Calculated properties

At the DFT-PBE level, a nanosheet of WMoSe4 (uniaxial strain of +0.75% parallel to the shortest primitive vector) shows an average electron effective mass of 0.44 m_0.
According to PBEsol+D3(BJ), CaZn2P2 (P-3m1, trigonal) (under biaxial strain of +2% in the (0001) plane) has an average electron effective mass of 0.32 m_0.
At the DFT-PBE level, In5Al3N8 (P3m1, trigonal) shows an average electron effective mass of 0.08 m_0.
At the PBE+D3(BJ) level, SnGe3Si2N8 (Pm) (+1.5% biaxial strain in the (001) plane) shows an average electron effective mass of 0.29 m_0.